Calculated properties

rVV10 run on α-tungsten diphosphide finished: D(E) averaged from about 0.2 eV below to about 0.2 eV above EF = 0.278 states/eV per atom
DFT-LDA run on NbTaCN [R3m], under biaxial strain of +3% in the (11-20) plane finished: D(E) averaged from about 0.2 eV below to about 0.2 eV above EF = 0.304 states/eV per atom, mean magnitude of the group velocity on the Fermi surface = 7.514 10⁵ m/s, strain energy per atom = 36.54 meV/atom, mean in-plane stress σ∥ (positive = tensile) = 17.39 GPa
DFT (PBE) run on tantalum niobium carbide (Ta3NbC4) [Cmmm] finished: D(E) averaged from about 0.2 eV below to about 0.2 eV above EF = 0.323 states/eV per atom
GFN1-xTB (tight binding) run on Si5C [I-4m2], -1% [001] uniaxial strain finished: D(E) averaged from about 0.2 eV below to about 0.2 eV above EF = 0.059 states/eV per atom, strain energy per atom = 0.612 meV/atom, uniaxial stress (tension positive) = -1.094 GPa